Formula & Symmetry & Theory & Largest atomic magnetic moment [μB] & Magnetisation μ$_{0M}$ [T] & Energy by which FM order is favored over the best competing order [meV per magnetic atom] \\
\hline
In3 Ni1 O6 & Pa-3, no. 205 & r²SCAN+U & 1.72 & 0.00 & -1 \\
In2 Mo1 O5 & I-4, no. 82 & r²SCAN+U & 1.05 & 0.24 & 5 \\